Simulation summary

baddeleyite (zirconia), Ru_{Zr}, charge 0, spin 1, about C1 symmetry, nucleus: Zr with 7 O at 2.06 to 2.30 Å, 3.34 Å from the atom with the most spin; DD-PBE0 on HSE06 geometries (remark: not checked against measurements); quadrupole coupling eQVzz/h of ⁹¹Zr: -26.4 MHz